{"compound": "regular Si-O bond near the interface of crystalline monoclinic HfO₂(001) on amorphous SiO₂", "system": "0.6 Å into the amorphous SiO2 from interface 1, total charge 0, reaction: Si-O + a free H atom → Si• + H-O", "method": "DFT-HSE06", "remark": "one path at one site in one model; the bonds that change differ from those named; not checked against measurements", "initial-state energy vs. neutral site plus a gas-phase H atom [eV]": 0.03, "final-state total energy relative to the neutral site and atomic H in vacuum [eV]": 0.07}